First-principles data

RPBE on r2SCAN geometries run on Ir (Fm-3m), interstitial H at the coherent twin boundary on (111) (remark: not checked against measurements) finished: ΔE_seg, most favourable site in the fault, negative values favouring segregation = 0.004 eV
RPBE//rev-vdW-DF2 run on SiI₃N(CH₃)₂(a) → N(CH₃)₂(a) + SiI₃(a) at the Si-terminated WSi₂(112) surface, tetragonal polymorph (remark: not checked against measurements) finished: ΔE_rxn (species adsorbed separately) = -1.62 eV
transition-state theory on r2SCAN+rVV10 run on OH-terminated amorphous Al₂O₃ (7.2 OH nm⁻²), reaction C3H9OSi* + H* → C3H10OSi at a full inhibitor layer of chlorotrimethylsilane (bound by SiMe3Cl + H* → SiC3H9* + HCl; 2.7 per nm²), cell footprint 1.11 nm² (remark: this method missed its lab check on layers' densities and losses; one patch of a glass that a learned potential made; the slab has a lower form) finished: E_a(forward, 250 °C) in the Arrhenius rate law = 0.37 eV, log10 of the forward-reaction A-factor (in 1/s) at 250 °C = 12.8, log10 of the forward rate coefficient in s⁻¹ at 250 °C = 9.3, log10 of the reverse rate constant in s⁻¹ at 250 °C = 12.2, E_A (Arrhenius) for volatile product desorption at 250 °C = 0.94 eV, log10 of the pre-exponential of the product desorption step in s⁻¹ at 250 °C = 18.6
transition-state theory on optB88-vdW//r2SCAN+rVV10 run on bare C54 TiSi₂(001) surface, reaction [C5H4N]* + Ru(tmm)(CO)3 → [C5H4N]Ru(tmm)(CO)2* + CO (Ru(tmm)(CO)3 = tricarbonyl(trimethylenemethane)ruthenium) at a full inhibitor layer of pyridine (bound by pyridine → C5H4N* + H*; 3.8 per nm²), less one molecule per cell,, in-plane cell area 1.57 nm², pressure of the gas 10 Pa (remark: not checked against measurements; a structure isn't fully relaxed; an upper limit; from a constrained structure, not a true saddle; the slab has a lower form; the true top may be higher; with estimated vibrations) finished: log10 of the rate constant from the adsorbed state in s⁻¹ at 250 °C = -12.4